Calculated properties

CH3C(O)NCH2 adsorbed on the Ru(0001) surface | rev-vdW-DF2 | closest C(ads)–Ru(surf) contact 2.15 Å | closest N(ads)–Ru(surf) contact 2.16 Å | closest O(ads)–Ru(surf) contact 2.15 Å | longest carbon-nitrogen bond length in the adsorbate 1.46 Å | intra-adsorbate C–C bond length 1.49 Å | adsorbate C–O bond length 1.26 Å